{"compound": "wurtzite AlN", "space_group": "P63mc", "system": "Ga on Al's site next to a vacancy of N, charge +1", "method": "DFT (r2SCAN)", "remark": "such values missed their lab check", "initial-state N 1s binding-energy shift from the perfect crystal (mean over 3 atoms 2.4 Å from the defect's centre) [eV]": 0.70, "initial-state N 1s binding-energy shift from the perfect crystal (one atom 2.9 Å from the defect's centre) [eV]": 0.66, "initial-state N 1s binding-energy shift from the perfect crystal (mean over 2 atoms 3.2 Å from the defect's centre) [eV]": 0.66, "initial-state N 1s binding-energy shift from the perfect crystal (mean over 2 atoms 3.6 Å from the defect's centre) [eV]": 0.73, "initial-state N 1s binding-energy shift from the perfect crystal (mean over 2 atoms 3.9 Å from the defect's centre) [eV]": 0.67}
{"compound": "β-trisilicon tetranitride", "space_group": "P63/m", "system": "N interstitial (N_i), q = -3", "method": "DFT (r2SCAN)", "remark": "such values missed their lab check", "initial-state N 1s binding-energy shift from the perfect crystal (one atom 0.0 Å from the defect's centre) [eV]": -2.59, "initial-state N 1s binding-energy shift from the perfect crystal (mean over 2 atoms 2.5 Å from the defect's centre) [eV]": -1.30, "initial-state N 1s binding-energy shift from the perfect crystal (one atom 2.6 Å from the defect's centre) [eV]": -1.31, "initial-state N 1s binding-energy shift from the perfect crystal (mean over 6 atoms 2.8 Å from the defect's centre) [eV]": -1.36, "initial-state N 1s binding-energy shift from the perfect crystal (mean over 3 atoms 4.4 Å from the defect's centre) [eV]": -3.03, "initial-state N 1s binding-energy shift from the perfect crystal (one atom 5.2 Å from the defect's centre) [eV]": -1.37}